Relaxed structures from a DFT study of Ti on W's site in free-standing monolayer WS2 (2H) under 2% biaxial compression

They can include metastable forms and reference structures, such as a clean host or a free molecule. Learned potentials proposed many of the starting structures, and made any amorphous part.

A slab (S72TiW35, charge +2, net moment 2 μB), relaxed in r2SCAN+rVV10:
108
Lattice="18.6395 0 0 -9.3197 16.1423 0 0 0 19" pbc="T T F"
S -0.002 1.819 7.94
S 3.105 1.793 7.921
S 6.22 1.794 7.913
S 9.32 1.793 7.91
S 12.425 1.797 7.914
S 15.547 1.786 7.925
S -1.557 4.517 7.903
S 1.562 4.51 7.907
S 4.664 4.485 7.913
S 7.769 4.485 7.913
S 10.875 4.483 7.914
S 13.976 4.484 7.914
S -3.106 7.18 7.914
S 0 7.183 7.913
S 3.11 7.182 7.912
S 6.217 7.172 7.911
S 9.32 7.171 7.913
S 12.426 7.175 7.91
S -4.656 9.859 7.912
S -1.55 9.867 7.91
S 1.554 9.864 7.911
S 4.655 9.858 7.912
S 7.768 9.861 7.913
S 10.876 9.858 7.913
S -6.193 12.539 7.908
S -3.096 12.549 7.912
S 6.195 12.535 7.907
S -0.001 12.551 7.91
S 3.099 12.55 7.913
S 9.32 12.556 7.921
S -7.74 15.23 7.931
S -4.635 15.236 7.908
S -1.546 15.245 7.912
S 1.549 15.243 7.914
S 4.63 15.232 7.903
S 7.744 15.234 7.94
W 6.223 0 9.5
W 9.321 0.001 9.5
W 12.42 0.003 9.5
W 1.559 2.733 9.5
W 4.665 2.689 9.5
W 7.772 2.692 9.5
W 10.869 2.688 9.5
W 13.988 2.686 9.5
W -1.554 2.75 9.5
W 0.002 5.389 9.5
W 3.114 5.391 9.5
W 6.215 5.382 9.5
W 9.322 5.379 9.5
W 12.427 5.386 9.5
W 15.527 5.385 9.5
W -4.66 8.069 9.5
W -1.553 8.08 9.5
W 1.555 8.076 9.5
W 4.664 8.069 9.5
W 7.767 8.069 9.5
W 10.874 8.066 9.5
W 6.208 10.75 9.5
W -6.208 10.753 9.5
W -3.102 10.756 9.5
W 0.002 10.76 9.5
W 3.104 10.758 9.5
W 9.323 10.758 9.5
W -7.735 13.425 9.5
W -4.647 13.445 9.5
W 1.546 13.447 9.5
W 4.654 13.446 9.5
W 7.733 13.426 9.5
W -1.546 13.451 9.5
Ti -9.301 16.132 9.499
W -6.174 16.128 9.5
W 6.161 16.113 9.5
S -0.002 1.819 11.059
S 3.105 1.793 11.078
S 6.22 1.794 11.087
S 9.319 1.793 11.09
S 12.425 1.797 11.086
S 15.547 1.786 11.074
S -1.556 4.517 11.097
S 1.562 4.51 11.093
S 4.664 4.485 11.087
S 7.769 4.485 11.087
S 10.875 4.483 11.086
S 13.976 4.483 11.086
S -3.106 7.179 11.087
S 0.001 7.183 11.087
S 3.11 7.182 11.088
S 6.217 7.172 11.089
S 9.32 7.171 11.087
S 12.426 7.175 11.09
S -4.656 9.859 11.088
S -1.55 9.867 11.09
S 1.554 9.865 11.089
S 4.656 9.858 11.088
S 7.767 9.861 11.087
S 10.876 9.858 11.087
S -6.193 12.539 11.091
S -3.096 12.549 11.088
S 6.196 12.535 11.092
S -0.001 12.551 11.09
S 3.099 12.55 11.087
S 9.32 12.556 11.079
S -7.74 15.23 11.068
S -4.635 15.236 11.092
S -1.546 15.245 11.088
S 1.549 15.243 11.086
S 4.63 15.232 11.097
S 7.744 15.234 11.059

A slab (S72TiW35, charge +2), relaxed in r2SCAN+rVV10:
108
Lattice="18.6395 0 0 -9.3197 16.1423 0 0 0 19" pbc="T T F"
S 3.094 1.787 7.926
S 6.217 1.798 7.914
S 9.32 1.794 7.909
S 12.421 1.798 7.914
S 15.545 1.787 7.926
S -1.562 4.526 7.904
S 1.56 4.526 7.903
S 4.663 4.485 7.914
S 7.766 4.485 7.914
S 10.873 4.485 7.914
S 13.976 4.485 7.914
S -3.109 7.185 7.913
S 0 7.189 7.912
S 3.108 7.185 7.913
S 6.216 7.175 7.912
S 9.319 7.17 7.91
S 12.423 7.175 7.912
S -4.654 9.859 7.907
S -1.554 9.869 7.911
S 1.553 9.869 7.911
S 4.654 9.859 7.908
S 7.761 9.858 7.913
S 10.877 9.858 7.913
S -6.207 12.542 7.919
S -3.097 12.549 7.911
S 3.096 12.549 7.91
S 6.206 12.541 7.92
S 9.32 12.538 7.91
S 0 12.552 7.909
S -7.736 15.239 7.933
S -4.627 15.229 7.906
S -1.548 15.245 7.914
S 1.547 15.245 7.914
S 4.626 15.229 7.907
S 7.735 15.238 7.934
S 0 1.823 7.963
W 6.221 0.005 9.5
W 9.319 0.004 9.5
W 12.418 0.005 9.5
W 4.653 2.685 9.5
W 7.773 2.69 9.5
W 10.867 2.69 9.5
W 13.985 2.684 9.5
W -1.553 2.76 9.5
W 1.551 2.761 9.5
W -0.001 5.396 9.5
W 3.116 5.392 9.5
W 6.212 5.384 9.5
W 9.319 5.38 9.5
W 12.427 5.384 9.5
W 15.522 5.393 9.5
W -4.663 8.073 9.5
W -1.554 8.081 9.5
W 1.553 8.081 9.5
W 4.661 8.074 9.5
W 7.77 8.067 9.5
W 10.869 8.067 9.499
W -6.2 10.747 9.499
W 6.2 10.747 9.499
W -3.107 10.759 9.5
W -0.001 10.762 9.5
W 3.106 10.759 9.5
W 9.319 10.75 9.499
W -4.647 13.441 9.499
W -1.546 13.448 9.5
W 1.546 13.448 9.5
W 4.645 13.441 9.499
W 7.775 13.439 9.499
W 10.864 13.438 9.499
W -6.158 16.116 9.499
W 6.159 16.116 9.499
Ti 9.321 16.068 9.499
S 0 1.822 11.036
S 3.093 1.786 11.073
S 6.217 1.798 11.086
S 9.32 1.794 11.091
S 12.422 1.798 11.086
S 15.545 1.787 11.074
S -1.562 4.525 11.096
S 1.56 4.526 11.097
S 4.663 4.485 11.086
S 7.766 4.485 11.086
S 10.873 4.485 11.086
S 13.976 4.485 11.085
S -3.11 7.185 11.087
S 0 7.189 11.088
S 3.108 7.185 11.087
S 6.216 7.175 11.087
S 9.32 7.17 11.089
S 12.423 7.175 11.087
S -4.655 9.859 11.092
S -1.554 9.869 11.089
S 1.553 9.869 11.089
S 4.654 9.86 11.092
S 7.761 9.858 11.086
S 10.877 9.858 11.085
S -6.207 12.542 11.079
S -3.097 12.549 11.088
S 3.096 12.549 11.089
S 6.206 12.542 11.079
S 9.32 12.538 11.088
S 0 12.552 11.09
S -7.736 15.239 11.066
S -4.627 15.229 11.093
S -1.548 15.245 11.086
S 1.547 15.245 11.086
S 4.627 15.229 11.092
S 7.735 15.238 11.065

A slab (S72TiW35, net moment 2 μB), relaxed in r2SCAN+rVV10:
108
Lattice="18.6395 0 0 -9.3197 16.1423 0 0 0 19" pbc="T T F"
S -0.004 1.816 7.929
S 3.115 1.797 7.911
S 6.218 1.794 7.916
S 9.32 1.794 7.914
S 12.426 1.794 7.916
S 15.542 1.788 7.926
S -1.555 4.509 7.908
S 1.559 4.493 7.918
S 4.663 4.487 7.916
S 7.769 4.485 7.914
S 10.873 4.484 7.915
S 13.979 4.485 7.914
S -3.107 7.179 7.915
S 0.002 7.182 7.913
S 3.108 7.178 7.912
S 6.214 7.173 7.915
S 9.32 7.174 7.916
S 12.427 7.174 7.914
S -4.655 9.862 7.915
S -1.551 9.866 7.913
S 1.552 9.864 7.913
S 4.655 9.859 7.914
S 7.768 9.864 7.916
S 10.874 9.863 7.914
S -6.191 12.54 7.908
S 3.098 12.55 7.915
S 6.191 12.537 7.906
S -3.099 12.552 7.913
S -0.001 12.553 7.913
S 9.32 12.566 7.927
S -7.748 15.23 7.928
S -4.649 15.245 7.918
S -1.549 15.244 7.912
S 1.546 15.243 7.914
S 4.634 15.234 7.906
S 7.747 15.234 7.944
Ti 0.033 0.018 9.5
W 3.12 0.012 9.5
W 9.318 0 9.5
W -1.548 2.734 9.5
W 1.57 2.694 9.5
W 4.663 2.692 9.5
W 7.769 2.692 9.5
W 10.873 2.689 9.5
W 13.982 2.692 9.5
W -3.11 5.386 9.5
W 0 5.392 9.5
W 3.111 5.391 9.5
W 6.217 5.381 9.5
W 9.321 5.381 9.5
W 12.427 5.382 9.5
W -4.66 8.071 9.5
W -1.551 8.076 9.5
W 1.555 8.073 9.5
W 4.66 8.069 9.5
W 7.766 8.071 9.5
W 10.875 8.07 9.5
W -6.21 10.755 9.5
W -3.101 10.76 9.5
W 0 10.761 9.5
W 3.102 10.757 9.5
W 6.207 10.754 9.5
W 9.323 10.762 9.5
W -7.725 13.434 9.5
W -4.65 13.445 9.5
W 1.548 13.45 9.5
W 4.651 13.446 9.5
W 7.723 13.424 9.5
W -1.55 13.452 9.5
W -3.095 16.14 9.5
W 3.098 16.14 9.5
W 6.168 16.118 9.5
S -0.004 1.816 11.071
S 3.115 1.798 11.089
S 6.218 1.794 11.084
S 9.32 1.794 11.086
S 12.426 1.794 11.084
S 15.542 1.788 11.073
S -1.555 4.509 11.091
S 1.559 4.493 11.082
S 4.663 4.487 11.085
S 7.769 4.485 11.086
S 10.874 4.484 11.084
S 13.979 4.485 11.086
S -3.107 7.179 11.085
S 0.002 7.182 11.087
S 3.108 7.178 11.088
S 6.214 7.173 11.086
S 9.32 7.174 11.085
S 12.427 7.174 11.086
S -4.655 9.862 11.085
S -1.551 9.865 11.087
S 1.552 9.864 11.087
S 4.655 9.859 11.086
S 7.768 9.864 11.084
S 10.874 9.863 11.086
S -6.191 12.54 11.092
S 3.098 12.55 11.085
S 6.191 12.537 11.094
S -3.099 12.552 11.087
S -0.001 12.553 11.087
S 9.32 12.566 11.073
S -7.748 15.229 11.072
S -4.649 15.245 11.083
S -1.549 15.244 11.088
S 1.547 15.243 11.086
S 4.634 15.234 11.094
S 7.747 15.234 11.055

A slab (S72TiW35), relaxed in r2SCAN+rVV10:
108
Lattice="18.6395 0 0 -9.3197 16.1423 0 0 0 19" pbc="T T F"
S 0 1.816 7.949
S 3.121 1.798 7.911
S 6.221 1.794 7.915
S 9.322 1.793 7.914
S 12.432 1.793 7.915
S 15.563 1.776 7.937
S -1.552 4.523 7.902
S 1.562 4.498 7.916
S 4.664 4.488 7.916
S 7.77 4.484 7.914
S 10.877 4.482 7.917
S 13.983 4.479 7.916
S -3.107 7.182 7.916
S 0.003 7.186 7.913
S 3.109 7.181 7.911
S 6.215 7.173 7.916
S 9.322 7.171 7.914
S 12.428 7.172 7.914
S -4.658 9.865 7.913
S -1.554 9.869 7.913
S 1.552 9.866 7.914
S 4.655 9.859 7.911
S 7.765 9.859 7.916
S 10.876 9.857 7.915
S 3.098 12.547 7.913
S 6.206 12.54 7.916
S 9.323 12.541 7.91
S -6.212 12.552 7.92
S -3.105 12.554 7.913
S -0.004 12.554 7.913
S -7.754 15.238 7.898
S -4.656 15.247 7.92
S -1.552 15.244 7.913
S 1.547 15.242 7.916
S 4.626 15.225 7.902
S 7.747 15.234 7.949
W 3.112 0.02 9.5
W 6.22 0 9.5
W 9.317 0 9.5
W 12.421 -0.001 9.5
W 1.574 2.7 9.5
W 4.668 2.692 9.5
W 7.772 2.692 9.5
W 10.877 2.686 9.5
W 13.993 2.683 9.5
W -1.53 2.763 9.5
W -3.109 5.386 9.5
W 0.001 5.396 9.5
W 3.112 5.396 9.5
W 6.218 5.38 9.5
W 9.323 5.379 9.5
W 12.432 5.38 9.5
W -4.661 8.074 9.5
W -1.551 8.079 9.5
W 1.557 8.075 9.5
W 4.659 8.072 9.5
W 7.769 8.068 9.5
W 10.874 8.065 9.5
W 6.203 10.749 9.5
W -6.209 10.755 9.5
W -3.106 10.762 9.5
W -0.002 10.762 9.5
W 3.105 10.757 9.5
W 9.322 10.754 9.5
W -4.654 13.449 9.5
W 1.547 13.446 9.5
W 4.647 13.443 9.5
W 7.769 13.43 9.5
W 10.858 13.437 9.5
W -1.553 13.452 9.5
Ti -9.231 16.09 9.5
W 6.162 16.086 9.5
S 0 1.816 11.051
S 3.12 1.798 11.089
S 6.221 1.794 11.085
S 9.322 1.793 11.086
S 12.432 1.793 11.085
S 15.563 1.776 11.063
S -1.552 4.523 11.098
S 1.562 4.498 11.084
S 4.664 4.488 11.084
S 7.77 4.484 11.086
S 10.877 4.481 11.084
S 13.983 4.479 11.084
S -3.107 7.182 11.084
S 0.003 7.186 11.087
S 3.109 7.181 11.089
S 6.215 7.173 11.084
S 9.322 7.171 11.086
S 12.428 7.172 11.086
S -4.658 9.865 11.087
S -1.554 9.869 11.087
S 1.552 9.866 11.086
S 4.655 9.859 11.089
S 7.765 9.859 11.084
S 10.876 9.857 11.085
S 3.098 12.547 11.087
S 6.206 12.54 11.084
S 9.323 12.541 11.09
S -6.213 12.552 11.08
S -3.105 12.554 11.087
S -0.004 12.554 11.087
S -7.754 15.238 11.102
S -4.656 15.247 11.08
S -1.552 15.244 11.087
S 1.547 15.242 11.084
S 4.626 15.225 11.098
S 7.747 15.234 11.051

A slab (S72TiW35, charge +1, net moment 3 μB), relaxed in r2SCAN+rVV10:
108
Lattice="18.6395 0 0 -9.3197 16.1423 0 0 0 19" pbc="T T F"
S 0 1.819 7.936
S 3.101 1.79 7.923
S 6.216 1.795 7.914
S 9.32 1.795 7.912
S 12.423 1.796 7.914
S 15.538 1.791 7.923
S -1.558 4.509 7.907
S 1.558 4.509 7.907
S 4.663 4.485 7.914
S 7.767 4.484 7.914
S 10.872 4.485 7.914
S 13.976 4.486 7.914
S -3.109 7.18 7.913
S 0 7.183 7.914
S 3.109 7.18 7.913
S 6.214 7.173 7.912
S 9.32 7.173 7.914
S 12.425 7.174 7.912
S -4.656 9.86 7.913
S -1.551 9.865 7.911
S 1.552 9.866 7.911
S 4.656 9.86 7.913
S 7.767 9.861 7.914
S 10.873 9.861 7.914
S -6.193 12.538 7.908
S 6.194 12.538 7.907
S -3.099 12.55 7.913
S 0.001 12.553 7.911
S 3.1 12.551 7.914
S 9.32 12.561 7.923
S -7.744 15.232 7.936
S -4.635 15.236 7.907
S -1.547 15.244 7.913
S 1.548 15.244 7.913
S 4.636 15.237 7.907
S 7.744 15.233 7.936
Ti 0 0 9.501
W 6.223 0 9.5
W 9.32 0.002 9.499
W 12.417 0.001 9.499
W -1.557 2.735 9.5
W 1.558 2.735 9.5
W 4.66 2.69 9.5
W 7.769 2.69 9.499
W 10.87 2.69 9.499
W 13.979 2.691 9.5
W -3.112 5.388 9.5
W 0 5.391 9.5
W 3.111 5.388 9.5
W 6.214 5.383 9.5
W 9.32 5.381 9.5
W 12.425 5.383 9.5
W -1.554 8.077 9.5
W 1.555 8.077 9.5
W 4.662 8.07 9.5
W 7.765 8.069 9.5
W 10.874 8.069 9.5
W 13.978 8.07 9.5
W -6.209 10.753 9.5
W -3.102 10.757 9.499
W 0.001 10.761 9.499
W 3.103 10.758 9.5
W 6.209 10.753 9.5
W 9.32 10.761 9.5
W -7.73 13.426 9.5
W -4.651 13.447 9.5
W -1.547 13.45 9.499
W 4.652 13.447 9.5
W 7.731 13.426 9.5
W 1.549 13.45 9.499
W -6.172 16.123 9.5
W 6.173 16.124 9.5
S 0 1.819 11.065
S 3.102 1.791 11.077
S 6.216 1.795 11.085
S 9.32 1.795 11.087
S 12.423 1.795 11.085
S 15.538 1.791 11.077
S -1.558 4.51 11.093
S 1.558 4.51 11.093
S 4.663 4.486 11.085
S 7.767 4.484 11.085
S 10.872 4.484 11.085
S 13.976 4.486 11.085
S -3.108 7.18 11.086
S 0 7.183 11.086
S 3.109 7.18 11.086
S 6.214 7.173 11.087
S 9.32 7.173 11.085
S 12.425 7.174 11.087
S -4.656 9.86 11.086
S -1.551 9.866 11.088
S 1.552 9.866 11.088
S 4.656 9.86 11.086
S 7.766 9.861 11.085
S 10.873 9.861 11.086
S -6.193 12.538 11.093
S 6.194 12.538 11.092
S -3.098 12.55 11.086
S 0.001 12.553 11.087
S 3.099 12.551 11.086
S 9.32 12.561 11.078
S -7.743 15.232 11.065
S -4.635 15.237 11.092
S -1.547 15.244 11.086
S 1.548 15.244 11.086
S 4.636 15.237 11.093
S 7.745 15.233 11.065

A slab (S72TiW35, charge +1, net moment 1 μB), relaxed in r2SCAN+rVV10:
108
Lattice="18.6395 0 0 -9.3197 16.1423 0 0 0 19" pbc="T T F"
S 0.002 1.817 7.939
S 3.103 1.79 7.925
S 6.217 1.795 7.914
S 9.32 1.794 7.911
S 12.424 1.795 7.913
S 15.539 1.791 7.923
S -1.557 4.509 7.908
S 1.559 4.509 7.908
S 4.664 4.485 7.914
S 7.768 4.484 7.914
S 10.872 4.484 7.913
S 13.977 4.486 7.914
S -3.108 7.18 7.913
S 0.001 7.183 7.913
S 3.109 7.179 7.913
S 6.214 7.173 7.912
S 9.321 7.172 7.914
S 12.426 7.173 7.911
S -4.655 9.859 7.912
S -1.55 9.865 7.911
S 1.553 9.865 7.911
S 4.657 9.86 7.912
S 7.767 9.86 7.914
S 10.873 9.86 7.914
S -6.192 12.537 7.908
S -3.098 12.55 7.913
S 3.1 12.55 7.912
S 6.195 12.538 7.908
S 0.002 12.552 7.911
S 9.322 12.56 7.923
S -7.743 15.232 7.94
S -4.633 15.236 7.908
S -1.546 15.243 7.912
S 1.548 15.244 7.912
S 4.637 15.236 7.907
S 7.747 15.233 7.938
Ti 0.003 -0.002 9.505
W 6.224 0 9.5
W 9.32 0.001 9.499
W 12.417 0 9.499
W -1.558 2.735 9.5
W 1.559 2.736 9.501
W 4.661 2.69 9.5
W 7.77 2.69 9.499
W 10.871 2.69 9.499
W 13.98 2.69 9.499
W -3.111 5.388 9.5
W 0.001 5.391 9.5
W 3.112 5.388 9.5
W 6.215 5.382 9.499
W 9.32 5.38 9.499
W 12.425 5.382 9.499
W -1.554 8.076 9.499
W 1.555 8.076 9.499
W 4.662 8.07 9.499
W 7.766 8.068 9.499
W 10.875 8.068 9.499
W 13.978 8.069 9.499
W -6.208 10.752 9.5
W -3.101 10.757 9.499
W 0.001 10.761 9.499
W 3.104 10.757 9.499
W 6.21 10.752 9.499
W 9.32 10.76 9.5
W -7.729 13.424 9.501
W -4.649 13.446 9.5
W -1.546 13.449 9.499
W 1.55 13.449 9.499
W 4.652 13.446 9.499
W 7.732 13.425 9.5
W -6.17 16.123 9.501
W 6.173 16.124 9.5
S 0.001 1.819 11.065
S 3.103 1.79 11.078
S 6.218 1.795 11.085
S 9.321 1.794 11.087
S 12.423 1.795 11.084
S 15.538 1.791 11.077
S -1.557 4.51 11.092
S 1.559 4.511 11.093
S 4.664 4.486 11.086
S 7.768 4.484 11.085
S 10.872 4.484 11.084
S 13.977 4.486 11.085
S -3.108 7.18 11.086
S 0.001 7.184 11.086
S 3.109 7.18 11.086
S 6.214 7.173 11.087
S 9.321 7.172 11.085
S 12.426 7.173 11.087
S -4.654 9.859 11.086
S -1.55 9.865 11.087
S 1.553 9.865 11.087
S 4.657 9.86 11.086
S 7.766 9.86 11.085
S 10.874 9.86 11.085
S -6.191 12.536 11.092
S -3.097 12.549 11.085
S 3.099 12.55 11.085
S 6.194 12.537 11.091
S 0.002 12.552 11.087
S 9.321 12.559 11.078
S -7.74 15.231 11.065
S -4.632 15.235 11.093
S -1.545 15.243 11.086
S 1.548 15.244 11.085
S 4.636 15.236 11.091
S 7.745 15.232 11.065

A slab (S72TiW35, charge +1, net moment 3 μB), relaxed in HSE06:
108
Lattice="18.5744 0 0 -9.2872 16.0859 0 0 0 19" pbc="T T F"
S 0 1.813 7.942
S 3.091 1.784 7.93
S 6.196 1.789 7.918
S 9.288 1.788 7.917
S 12.38 1.789 7.919
S 15.484 1.784 7.931
S -1.552 4.496 7.91
S 1.553 4.496 7.909
S 4.648 4.47 7.918
S 7.741 4.469 7.919
S 10.834 4.469 7.919
S 13.927 4.47 7.919
S 6.193 7.148 7.916
S 9.288 7.148 7.919
S 12.382 7.148 7.917
S -3.098 7.155 7.918
S 0 7.159 7.919
S 3.098 7.155 7.918
S -4.639 9.825 7.918
S -1.546 9.831 7.916
S 1.547 9.831 7.916
S 4.64 9.825 7.918
S 7.74 9.826 7.918
S 10.836 9.826 7.918
S -6.169 12.493 7.909
S -3.087 12.506 7.919
S 0 12.509 7.916
S 3.088 12.507 7.919
S 6.17 12.493 7.909
S 9.288 12.517 7.93
S -7.717 15.179 7.941
S -4.616 15.182 7.909
S -1.541 15.191 7.918
S 1.542 15.191 7.918
S 4.617 15.182 7.91
S 7.717 15.179 7.942
Ti 0 0 9.5
W 6.2 0 9.499
W 9.287 0.003 9.5
W 12.374 0 9.5
W -1.552 2.734 9.5
W 1.553 2.734 9.5
W 4.647 2.682 9.499
W 7.742 2.681 9.5
W 10.832 2.681 9.5
W 13.928 2.682 9.5
W -3.1 5.369 9.5
W 0 5.371 9.5
W 3.101 5.369 9.499
W 6.193 5.364 9.499
W 9.287 5.362 9.5
W 12.382 5.364 9.5
W -1.549 8.049 9.5
W 1.55 8.049 9.5
W 4.646 8.041 9.499
W 7.738 8.04 9.499
W 10.837 8.04 9.5
W 13.929 8.041 9.5
W -6.187 10.716 9.5
W -3.091 10.719 9.5
W 0 10.724 9.5
W 3.092 10.72 9.5
W 6.188 10.716 9.5
W 9.288 10.721 9.5
W -7.696 13.374 9.5
W -4.635 13.4 9.5
W -1.542 13.403 9.5
W 1.542 13.403 9.5
W 4.636 13.4 9.5
W 7.696 13.374 9.5
W -6.143 16.063 9.499
W 6.144 16.064 9.5
S 0 1.814 11.058
S 3.091 1.784 11.069
S 6.195 1.789 11.081
S 9.287 1.789 11.083
S 12.379 1.789 11.082
S 15.484 1.784 11.07
S -1.552 4.497 11.091
S 1.553 4.496 11.09
S 4.648 4.47 11.081
S 7.741 4.469 11.08
S 10.834 4.469 11.081
S 13.927 4.471 11.081
S 6.193 7.148 11.083
S 9.287 7.148 11.08
S 12.382 7.149 11.083
S -3.098 7.155 11.082
S 0.001 7.159 11.081
S 3.099 7.155 11.081
S -4.639 9.825 11.081
S -1.546 9.831 11.083
S 1.547 9.831 11.083
S 4.64 9.825 11.081
S 7.739 9.826 11.081
S 10.835 9.826 11.081
S -6.169 12.493 11.09
S -3.087 12.506 11.081
S 0 12.509 11.083
S 3.088 12.506 11.081
S 6.17 12.493 11.09
S 9.288 12.517 11.069
S -7.716 15.179 11.058
S -4.617 15.182 11.09
S -1.541 15.191 11.081
S 1.542 15.191 11.082
S 4.617 15.182 11.091
S 7.717 15.179 11.059

A slab (S72TiW35, charge +1, net moment 1 μB), relaxed in HSE06:
108
Lattice="18.5744 0 0 -9.2872 16.0859 0 0 0 19" pbc="T T F"
S 0.001 1.814 7.946
S 3.092 1.783 7.93
S 6.196 1.79 7.919
S 9.288 1.789 7.917
S 12.379 1.789 7.919
S 15.483 1.785 7.93
S -1.553 4.498 7.911
S 1.553 4.498 7.91
S 4.648 4.471 7.918
S 7.741 4.469 7.919
S 10.834 4.469 7.919
S 13.927 4.471 7.919
S 6.193 7.149 7.917
S 9.288 7.148 7.919
S 12.382 7.148 7.917
S -3.098 7.156 7.918
S 0.001 7.16 7.919
S 3.098 7.155 7.918
S -4.639 9.825 7.918
S -1.546 9.831 7.917
S 1.546 9.831 7.917
S 4.64 9.825 7.918
S 7.739 9.825 7.919
S 10.835 9.825 7.919
S -6.168 12.492 7.91
S -3.087 12.506 7.919
S 0.001 12.509 7.917
S 3.087 12.506 7.919
S 6.169 12.492 7.91
S 9.289 12.516 7.93
S -7.715 15.178 7.944
S -4.615 15.182 7.91
S -1.541 15.191 7.918
S 1.541 15.191 7.918
S 4.616 15.182 7.911
S 7.716 15.178 7.946
W 6.202 0 9.5
W 9.287 0.003 9.5
W 12.373 0 9.5
W -1.555 2.734 9.5
W 1.553 2.735 9.5
W 4.646 2.683 9.5
W 7.743 2.681 9.5
W 10.833 2.681 9.5
W 13.929 2.682 9.5
W -3.101 5.371 9.5
W 0.001 5.373 9.5
W 3.102 5.37 9.5
W 6.193 5.364 9.5
W 9.287 5.362 9.5
W 12.382 5.364 9.5
W -1.549 8.048 9.5
W 1.55 8.049 9.5
W 4.646 8.042 9.5
W 7.738 8.04 9.5
W 10.837 8.04 9.5
W 13.928 8.042 9.5
W -6.186 10.715 9.5
W -3.091 10.719 9.5
W 0 10.724 9.5
W 3.092 10.72 9.5
W 6.188 10.715 9.5
W 9.287 10.721 9.5
W -7.695 13.371 9.5
W -4.635 13.4 9.5
W -1.541 13.403 9.5
W 1.543 13.403 9.5
W 4.634 13.399 9.5
W 7.696 13.374 9.5
Ti -9.282 16.083 9.5
W -6.14 16.064 9.5
W 6.143 16.065 9.5
S 0.001 1.814 11.054
S 3.092 1.784 11.069
S 6.196 1.79 11.081
S 9.288 1.789 11.083
S 12.379 1.789 11.081
S 15.483 1.785 11.071
S -1.553 4.498 11.089
S 1.553 4.498 11.09
S 4.648 4.471 11.081
S 7.741 4.469 11.081
S 10.834 4.469 11.081
S 13.927 4.471 11.081
S 6.193 7.148 11.083
S 9.288 7.148 11.081
S 12.382 7.148 11.083
S -3.098 7.156 11.082
S 0.001 7.16 11.081
S 3.098 7.155 11.082
S -4.639 9.825 11.082
S -1.546 9.831 11.083
S 1.546 9.831 11.083
S 4.64 9.825 11.082
S 7.739 9.825 11.082
S 10.835 9.825 11.081
S -6.168 12.492 11.09
S -3.087 12.506 11.081
S 0.001 12.509 11.083
S 3.087 12.506 11.082
S 6.169 12.492 11.09
S 9.289 12.516 11.07
S -7.715 15.178 11.056
S -4.615 15.182 11.09
S -1.541 15.191 11.082
S 1.541 15.191 11.082
S 4.616 15.182 11.089
S 7.717 15.178 11.054

A slab (S72TiW35, charge +1, net moment 1 μB), relaxed in HSE06:
108
Lattice="18.5744 0 0 -9.2872 16.0859 0 0 0 19" pbc="T T F"
S 0 1.815 7.944
S 3.09 1.785 7.93
S 6.196 1.789 7.919
S 9.287 1.788 7.918
S 12.379 1.789 7.919
S 15.484 1.785 7.931
S -1.553 4.498 7.91
S 1.553 4.498 7.909
S 4.647 4.47 7.919
S 7.741 4.469 7.919
S 10.834 4.469 7.919
S 13.927 4.47 7.92
S 6.193 7.149 7.917
S 9.287 7.147 7.919
S 12.381 7.149 7.917
S -3.098 7.155 7.918
S 0 7.159 7.919
S 3.098 7.155 7.918
S -4.639 9.824 7.918
S -1.546 9.831 7.917
S 1.547 9.831 7.917
S 4.639 9.825 7.918
S 7.739 9.826 7.919
S 10.835 9.826 7.919
S -6.168 12.492 7.911
S -3.086 12.506 7.919
S 0 12.509 7.917
S 3.087 12.506 7.919
S 6.169 12.493 7.911
S 9.288 12.517 7.93
S -7.716 15.179 7.946
S -4.615 15.182 7.91
S -1.541 15.191 7.918
S 1.542 15.191 7.919
S 4.616 15.182 7.911
S 7.716 15.18 7.946
Ti 0.001 0.005 9.501
W 6.201 0 9.5
W 9.287 0.002 9.5
W 12.373 0.001 9.501
W -1.555 2.735 9.5
W 1.554 2.736 9.5
W 4.646 2.682 9.5
W 7.742 2.681 9.5
W 10.832 2.681 9.501
W 13.928 2.681 9.501
W -3.101 5.37 9.5
W 0 5.371 9.5
W 3.1 5.37 9.5
W 6.193 5.364 9.5
W 9.287 5.361 9.5
W 12.381 5.365 9.5
W -1.55 8.049 9.5
W 1.55 8.049 9.5
W 4.646 8.041 9.5
W 7.738 8.041 9.5
W 10.836 8.04 9.5
W 13.928 8.041 9.5
W -6.187 10.715 9.5
W -3.092 10.72 9.5
W 0 10.723 9.5
W 3.092 10.72 9.5
W 6.187 10.715 9.5
W 9.287 10.722 9.501
W -7.696 13.372 9.501
W -4.633 13.399 9.5
W -1.542 13.403 9.5
W 1.542 13.403 9.501
W 4.633 13.4 9.501
W 7.697 13.373 9.501
W -6.142 16.063 9.5
W 6.143 16.064 9.501
S 0.001 1.815 11.056
S 3.09 1.785 11.069
S 6.196 1.789 11.081
S 9.287 1.788 11.083
S 12.378 1.789 11.082
S 15.484 1.786 11.071
S -1.553 4.498 11.09
S 1.553 4.498 11.091
S 4.647 4.47 11.081
S 7.74 4.469 11.081
S 10.834 4.469 11.081
S 13.927 4.47 11.081
S 6.193 7.148 11.083
S 9.287 7.147 11.081
S 12.381 7.149 11.083
S -3.098 7.156 11.082
S 0 7.159 11.081
S 3.098 7.155 11.082
S -4.639 9.824 11.082
S -1.546 9.831 11.084
S 1.546 9.831 11.084
S 4.639 9.824 11.082
S 7.739 9.825 11.082
S 10.835 9.826 11.081
S -6.168 12.492 11.09
S -3.086 12.506 11.082
S 0 12.508 11.084
S 3.086 12.506 11.082
S 6.169 12.492 11.09
S 9.288 12.516 11.071
S -7.716 15.179 11.055
S -4.615 15.182 11.09
S -1.541 15.191 11.082
S 1.541 15.191 11.083
S 4.616 15.182 11.091
S 7.717 15.18 11.056
